DFT (r2SCAN) run on vanadium monotelluride [#63] (remark: doubtful: it includes the strain energy of another functional's geometry) finished: ΔHf = -0.5 eV/atom
DFT-PBEsol run on Al4InN2Sb3 [#160] finished: ΔHf = 0.0 eV/atom
DFT (LDA) run on tungsten rhenium oxide W3ReO12 [#107] finished: ΔHf = -2.4 eV/atom
DFT (r2SCAN) run on Ag2GeHgSe2Te2 [#1] finished: ΔHf = -0.1 eV/atom